Computed values

* α-cristobalite SiO2(101) with 4.9 single silanols per nm², C atom (in C13H17HfO4; bonded to O and 3 C) of the adsorbed product of the step O-Hf(MeCp)2(OMe)* + O3 → O-Hf(MeCp)(OMe)(MeCpO3)* (earlier: Hf(MeCp)2Me(OMe) binds at O-H and loses Me as CH4), coverage 0.61 per nm²: r2SCAN ΔSCF on r2SCAN+rVV10 geometries (remark: its lab check passed, but had no case like this; the product may have lower forms) core-level C 1s binding energy (from the vacuum level of the adsorbate-free surface, calibrated to one measured line) 292.11 eV